First-principles data

Task: estimate the r2SCAN+rVV10 result for LaBiO2Te (Cmcm).
Answer: K0 77 GPa